DFT results

DFT-PBEsol predicts that Ba3NbSn2O9 [P-3m1] (remark: doubtful: the cell and its end members may not have kept one structure) has a mixing energy relative to BaSnO3 and BaNbO3 in the Pm-3m structure of 32.23 meV per atom.